{"compound": "surface reaction RhCl(PF3)2(ads) + AlH2(ads) → Rh(PF3)2(ads) + AlH2Cl(ads) on Al/Rh-terminated RhAl(110)", "method": "optB88-vdW//rev-vdW-DF2", "remark": "the same calculation in rev-vdW-DF2 missed its lab check; the barrier may be far too high, as the path may not begin at the reactant's lowest pose; no saddle was found on the path", "barrier along the proposed path, relative to the separately adsorbed reactants [eV]": 0.59}
{"compound": "the reaction ScBr* + H* → Sc* + HBr* on Al/Sc-terminated Al3Sc(111)", "method": "optB88-vdW//rev-vdW-DF2", "remark": "the same calculation in rev-vdW-DF2 missed its lab check; no saddle, and the path may rise further", "barrier along the proposed path, relative to the separately adsorbed reactants [eV]": 3.08}